- B1 PbSe, O$_{\mathrm{i}}$ center: HSE06 r$_{min}$(O–Se), charge state q = 0 1.80 Å, r$_{min}$(O–Pb), charge state q = -2 2.31 Å